Calculated properties

CaMn2As2 (P-3m1), +1% biaxial strain in the (0001) plane by PBEsol (remark: doubtful) → density of states within about 0.2 eV of the Fermi level 0.252 states/eV per atom
lead zirconate titanate 50/50 (P4mm) by SevenNet-l3i5 (machine-learned potential) → energy relative to the P4/mmm structure -53.83 meV/atom